First-principles data

[BEEF-vdW] BeCu2Br2Cl2 in Fmm2, orthorhombic: mean atomic volume = 23.5 Å^3/atom
[GGA-PBEsol] BaZnGeSi2 in I-4m2: mean atomic volume = 20.6 Å^3/atom
[MACE-MPA-0 (machine-learned potential)] PdPt3B2 in Pm: mean atomic volume = 13.3 Å^3/atom
[HSEsol] PtNiSi (platinum nickel silicide) in P3m1, trigonal, +2.4% uniaxial strain along [1-100]: mean atomic volume = 12.9 Å^3/atom